MgScHf in P4/nmm, no. 129
functional: optB88-vdW
volume: 22.5 Å³/atom

Cd4LaY in F-43m, no. 216, in the unit cell of Mg4LaY
functional: PET-OMAD-S (machine-learned potential)
remark: without LO-TO splitting
top optical phonon: 147 cm-1

Hf3VC4 in Pm-3m, no. 221
functional: r2SCAN
volume: 11.7 Å³/atom

Cd4S2SeTe in I-4
functional: LDA
hole mass (harmonic mean over directions): 0.179 m_e
shear modulus (Hill average): 17.00 GPa
Young's modulus (Hill average): 46.40 GPa
elastic constant C11: 70.32 GPa
elastic constant C12: 50.09 GPa

Cu5Si in R32, no. 155
functional: PBEsol
density of states within about 0.2 eV of the Fermi level: 0.282 states/eV per atom
Drude plasma energy (mean over directions): 6.571 eV
Drude plasma energy (in the basal plane): 6.581 eV
Drude plasma energy (along c): 6.549 eV
resistivity times mean free path, ρλ (mean over directions): 9.604 10⁻¹⁶ Ω m²
resistivity times mean free path, ρλ (in the basal plane): 9.090 10⁻¹⁶ Ω m²

Sc2HfInC in P4/mmm
functional: HISS+SOC
density of states within about 0.2 eV of the Fermi level: 0.318 states/eV per atom
shear modulus (Hill average): 106.1 GPa
Young's modulus (Hill average): 248.8 GPa
elastic constant C11: 262.5 GPa
elastic constant C12: 47.62 GPa
elastic constant C13: 50.79 GPa

CdZn3Te2S2 in Amm2
functional: PET-MAD-S 1.6 (machine-learned potential)
volume: 25.3 Å³/atom

Mg2HfO4 in C2/m, no. 12, biaxially strained by -1.5% in the (100) plane
functional: PBEsol
energy relative to the unstrained cell: 4.592 meV/atom
mean in-plane stress, positive in tension: -3.860 GPa

ZnLa2SiO6 in R-3, no. 148
functional: MACE-MPA-0 (machine-learned potential)
lowest optical phonon at the zone centre (negative if imaginary): 53.53 cm⁻¹

Hf2MnRh in P4/mmm
functional: r2SCAN
energy of formation: -0.55 eV/atom

ZnZrPbO5 in P-1, no. 2
functional: HSE06
theoretical smallest direct gap: 2.710 eV

MoB2 in Pmmn, no. 59
functional: WC
theoretical band gap: 0.00 eV
experiment: MoB2 (hexagonal, P6/mmm): band gap 0 eV (metallic, no gap)